First-principles data

* LaZnGa2 (space group R-3m, no. 166): hybrid DFT (HSE06) C13 41.23 GPa, C33 105.8 GPa, C44 56.70 GPa, Poisson's ratio from the Hill-averaged bulk and shear moduli 0.230, polycrystalline longitudinal elastic wave velocity v_l 4.438 km s⁻¹, transverse elastic wave velocity in the polycrystal 2.627 km s⁻¹
* ordered Ga0.2Al0.8P (space group I-4m2, no. 119): DFT (PBEsol) C13 65.19 GPa, C33 128.7 GPa, C44 60.91 GPa, Poisson's ratio from the Hill-averaged bulk and shear moduli 0.270, Vickers hardness (empirical model) 7.114 GPa, polycrystalline longitudinal elastic wave velocity v_l 7.428 km s⁻¹
* TiZn2Ga (space group P4/mmm, no. 123): DFT (PBEsol) C13 72.78 GPa, C33 200.1 GPa, C44 85.21 GPa, polarization-averaged intraband plasma energy 4.636 eV, intraband plasma frequency ω_p (E ∥ ab) 4.827 eV, ħω_p,c 4.229 eV
* LaBN2 (space group R-3m): DFT (PBEsol) C13 75.37 GPa, C33 196.3 GPa, C44 10.36 GPa, Poisson's ratio from the Hill-averaged bulk and shear moduli 0.385
* AgLu2AsSe2 (space group I-4m2, no. 119): DFT (PBEsol) C13 48.44 GPa, C33 50.62 GPa, C44 6.54 GPa, Poisson's ratio from the Hill-averaged bulk and shear moduli 0.441, polycrystalline longitudinal elastic wave velocity v_l 3.032 km s⁻¹, transverse elastic wave velocity in the polycrystal 0.986 km s⁻¹
* SrCoO6Br (space group P312, no. 149): DFT (PBEsol) C13 57.25 GPa, C33 144.2 GPa, C44 45.60 GPa, Poisson's ratio from the Hill-averaged bulk and shear moduli 0.287, polycrystalline longitudinal elastic wave velocity v_l 6.213 km s⁻¹, transverse elastic wave velocity in the polycrystal 3.396 km s⁻¹
* Ti2AgAl3 (space group R-3m, no. 166): hybrid DFT (HSE06) C13 59.86 GPa, C33 254.6 GPa, C44 75.51 GPa, largest atomic spin magnetic moment 0.931 μB, Poisson's ratio from the Hill-averaged bulk and shear moduli 0.227, polycrystalline longitudinal elastic wave velocity v_l 6.802 km s⁻¹
* Al4AsSb3 (space group R3m): DFT (PBEsol) C13 31.12 GPa, C33 111.1 GPa, C44 27.08 GPa, Poisson's ratio from the Hill-averaged bulk and shear moduli 0.272, Vickers hardness (empirical model) 4.623 GPa, polycrystalline longitudinal elastic wave velocity v_l 4.863 km s⁻¹
* Ni2CuIn (space group P4/mmm): DFT-LDA C13 162.4 GPa, C33 237.1 GPa, C44 112.8 GPa, Poisson's ratio from the Hill-averaged bulk and shear moduli 0.321, polycrystalline longitudinal elastic wave velocity v_l 5.353 km s⁻¹, transverse elastic wave velocity in the polycrystal 2.747 km s⁻¹
* Cs2Mg2AsSb (space group P4mm, no. 99): N12 C13 7.27 GPa, C33 12.45 GPa, C44 7.57 GPa, Poisson's ratio from the Hill-averaged bulk and shear moduli 0.171, polycrystalline longitudinal elastic wave velocity v_l 2.644 km s⁻¹, transverse elastic wave velocity in the polycrystal 1.666 km s⁻¹
* CaYNi2 (space group P4/mmm, no. 123): DFT (PBEsol) C13 38.61 GPa, C33 117.5 GPa, C44 27.65 GPa, Poisson's ratio from the Hill-averaged bulk and shear moduli 0.285, polycrystalline longitudinal elastic wave velocity v_l 4.443 km s⁻¹, transverse elastic wave velocity in the polycrystal 2.436 km s⁻¹
* LiFePb2O6 (space group R3, no. 146): DFT (PBEsol) C13 37.90 GPa, C33 73.44 GPa, C44 42.52 GPa, largest atomic spin magnetic moment 1.398 μB, Poisson's ratio from the Hill-averaged bulk and shear moduli 0.246, polycrystalline longitudinal elastic wave velocity v_l 4.035 km s⁻¹